Calculated properties

crystal, system, functional, result
polar orthorhombic Hf0.5Zr0.5O2 (space group 29) with cation-site Al at 6.25% and compensating O vacancies on 1.56% of the O sublattice, "(001) epitaxial film, -2% biaxial strain, alloy modeled by one Hf15Zr15Al2O63 SQS", r2SCAN+rVV10, effective number of nearest neighbors of Al 5.2; mean bond distance of Al to its bonded neighbours 1.909 Å; effective number of nearest neighbors of Hf 6.7; mean bond distance of Hf to its bonded neighbours 2.115 Å; effective number of nearest neighbors of Zr 6.6; mean bond distance of Zr to its bonded neighbours 2.122 Å
zinc-blende phase of Al0.67Sc0.33N in which calcium substitution for 18.8% of the cations is compensated by vacancies on 6.25% of the nitrogen sublattice, "fully relaxed Al23Sc16Ca9N45 supercell, one special quasi-random structure", r2SCAN+rVV10, effective number of nearest neighbors of Al 3.7; mean bond distance of Al to its bonded neighbours 1.897 Å; effective number of nearest neighbors of Sc 3.8; mean bond distance of Sc to its bonded neighbours 2.084 Å; effective number of nearest neighbors of Ca 3.3; mean bond distance of Ca to its bonded neighbours 2.311 Å
wz-Al0.75Sc0.25N with a cation-site La concentration of 12.5%, "fully relaxed Al30Sc12La6N48 supercell, one special quasi-random structure", r2SCAN+rVV10, effective number of nearest neighbors of Al 3.9; mean bond distance of Al to its bonded neighbours 1.918 Å; effective number of nearest neighbors of La 4.2; mean bond distance of La to its bonded neighbours 2.344 Å; effective number of nearest neighbors of Sc 3.9; mean bond distance of Sc to its bonded neighbours 2.101 Å
NaCl-type Al0.67Sc0.33N with La substituting 16.7% of the cations, "fully relaxed Al24Sc16La8N48 supercell, one special quasi-random structure", r2SCAN+rVV10, effective number of nearest neighbors of Al 4.5; mean bond distance of Al to its bonded neighbours 2.003 Å; effective number of nearest neighbors of Sc 5.3; mean bond distance of Sc to its bonded neighbours 2.204 Å; effective number of nearest neighbors of La 5.4; mean bond distance of La to its bonded neighbours 2.469 Å
"AlN in the flat-layer P6_3/mmc-type hexagonal structure (planarity imposed), 41.7% of cation sites occupied by Sc", "in-plane lattice fixed to that of wurtzite (0001) at +3% biaxial strain, one Al28Sc20N48 special quasirandom structure", r2SCAN+rVV10, effective number of nearest neighbors of Al 4.3; mean bond distance of Al to its bonded neighbours 1.953 Å; effective number of nearest neighbors of Sc 4.7; mean bond distance of Sc to its bonded neighbours 2.096 Å; effective number of nearest neighbors of N 4.4; mean bond distance of N to its bonded neighbours 2.005 Å
wurtzite Al0.67Sc0.33N with Mg on 4.17% of the cation sites and Si on 4.17% of the cation sites, "stress-free, one quasi-random Al28Sc16Si2Mg2N48 cell", r2SCAN+rVV10, effective number of nearest neighbors of Al 3.9; mean bond distance of Al to its bonded neighbours 1.906 Å; effective number of nearest neighbors of Sc 4.0; mean bond distance of Sc to its bonded neighbours 2.071 Å; effective number of nearest neighbors of Si 3.9; mean bond distance of Si to its bonded neighbours 1.786 Å
wurtzite AlN with 16.7% Ca and 8.33% V on the cation sublattice, "fully relaxed Al36Ca8V4N48 supercell, one special quasi-random structure", r2SCAN+rVV10, effective number of nearest neighbors of Al 3.9; mean bond distance of Al to its bonded neighbours 1.900 Å; effective number of nearest neighbors of Ca 4.0; mean bond distance of Ca to its bonded neighbours 2.246 Å; effective number of nearest neighbors of V 3.7; mean bond distance of V to its bonded neighbours 1.820 Å
wz-AlN with a cation-site Y concentration of 16.7%, "(0001) epitaxial film, +2% biaxial strain, alloy modeled by one Al40Y8N48 SQS", r2SCAN+rVV10, effective number of nearest neighbors of Al 3.9; mean bond distance of Al to its bonded neighbours 1.924 Å; effective number of nearest neighbors of Y 4.2; mean bond distance of Y to its bonded neighbours 2.232 Å; effective number of nearest neighbors of N 3.7; mean bond distance of N to its bonded neighbours 1.942 Å